First-principles data

| Crystal | Space group | System | Theory | Remark | Result |
|---|---|---|---|---|---|
| SnTeSe | #8 | - | r²SCAN+rVV10 | - | density of electronic states g(E) within roughly 0.4 eV on either side of the Fermi level 0.324 states/eV per atom |
| Hf2TiNb4N7 | #44 | +2.25% shear deformation between [100] and [001] | MS2 | - | density of electronic states g(E) within roughly 0.4 eV on either side of the Fermi level 0.403 states/eV per atom |
| nickel (Ni) | - | alternating spin-up and spin-down (001) planes | r2SCAN meta-GGA | doubtful | density of electronic states g(E) within roughly 0.4 eV on either side of the Fermi level 1.834 states/eV per atom |
| Sb2Sr2CdFe2O8 | #139 | - | PBE+D3(BJ) | doubtful: the average over energy may be far from the value at the Fermi level itself, and can even change the other way | density of electronic states g(E) within roughly 0.4 eV on either side of the Fermi level 0.329 states/eV per atom; spin polarisation in the vicinity of the Fermi level -53.68 % |
| GaInBN3 | #156 | - | r²SCAN+rVV10 | - | density of electronic states g(E) within roughly 0.4 eV on either side of the Fermi level 0.363 states/eV per atom |
| beta-BiPd | - | +1.5% uniaxial deformation along [100], cell otherwise fixed | GGA-PBE | - | density of electronic states g(E) within roughly 0.4 eV on either side of the Fermi level 0.476 states/eV per atom; strain energy per atom 1.661 meV/atom; axial stress under uniaxial loading (tensile positive) 1.611 GPa |
| fcc titanium | - | - | GGA-PBE | - | density of electronic states g(E) within roughly 0.4 eV on either side of the Fermi level 1.691 states/eV per atom |
| Pd4Au3Ag2In3 | #164 | P = 9 GPa | SCAN | - | density of electronic states g(E) within roughly 0.4 eV on either side of the Fermi level 0.309 states/eV per atom |
| Sc2Ba2CuO6 | #139 | - | vdW-DF-C09 | - | density of electronic states g(E) within roughly 0.4 eV on either side of the Fermi level 0.112 states/eV per atom |
| W2MoReSe8 | #6 | - | GGA-PBEsol | - | density of electronic states g(E) within roughly 0.4 eV on either side of the Fermi level 0.299 states/eV per atom |
| Ti3C2Si | P63/mmc | - | DFT-LDA | - | density of electronic states g(E) within roughly 0.4 eV on either side of the Fermi level 0.301 states/eV per atom |
| CoInNi | #156 | lattice parameters set to CoAgNi values | vdW-DF-cx | - | density of electronic states g(E) within roughly 0.4 eV on either side of the Fermi level 1.181 states/eV per atom; highest spin magnetic moment among all atomic sites 1.438 μ_B |
| NbPt2Al3 | #26 | lattice parameters set to NbPt2Si3 values | DFT-LDA | - | density of electronic states g(E) within roughly 0.4 eV on either side of the Fermi level 0.568 states/eV per atom |
| Hf3Nb3Al6C10 | #156 | P = 10 GPa | vdW-DF2 | - | density of electronic states g(E) within roughly 0.4 eV on either side of the Fermi level 0.210 states/eV per atom |
| Sn3Ta3C4Ge2 | #156 | - | rev-vdW-DF2 | - | density of electronic states g(E) within roughly 0.4 eV on either side of the Fermi level 0.481 states/eV per atom |
| Al3B3N4P2 | #38 | - | DFT-LDA | doubtful: the average over energy may be far from the value at the Fermi level itself, and can even change the other way | density of electronic states g(E) within roughly 0.4 eV on either side of the Fermi level 0.108 states/eV per atom |
| SnZnSe2 | #140 | - | GGA-PBE | - | density of electronic states g(E) within roughly 0.4 eV on either side of the Fermi level 0.396 states/eV per atom |
| Bi2Te | #164 | - | DFT-LDA | doubtful | density of electronic states g(E) within roughly 0.4 eV on either side of the Fermi level 0.509 states/eV per atom |
| Li3HgB4C4 | #10 | - | GGA-PBE | - | density of electronic states g(E) within roughly 0.4 eV on either side of the Fermi level 0.188 states/eV per atom |
| TaNbN2 | #174 | uniaxially strained by +1% along [0001] | PBE+rVV10L | - | density of electronic states g(E) within roughly 0.4 eV on either side of the Fermi level 0.129 states/eV per atom |
| Hf3Nb2Ga3 | #193 | - | DFT-LDA | - | density of electronic states g(E) within roughly 0.4 eV on either side of the Fermi level 0.556 states/eV per atom |
| MnOTe | #44 | (001)-plane biaxial strain: +2% | GGA-PBE | - | density of electronic states g(E) within roughly 0.4 eV on either side of the Fermi level 0.418 states/eV per atom; highest spin magnetic moment among all atomic sites 2.837 μ_B |
| VNbO4 | #8 | - | DFT-LDA | - | density of electronic states g(E) within roughly 0.4 eV on either side of the Fermi level 0.343 states/eV per atom; spin polarisation in the vicinity of the Fermi level 48.30 %; highest spin magnetic moment among all atomic sites 1.551 μ_B |
| Li3VNi3O8 | #166 | - | GGA-PBEsol | - | density of electronic states g(E) within roughly 0.4 eV on either side of the Fermi level 0.435 states/eV per atom; spin polarisation in the vicinity of the Fermi level 74.22 %; highest spin magnetic moment among all atomic sites 0.926 μ_B |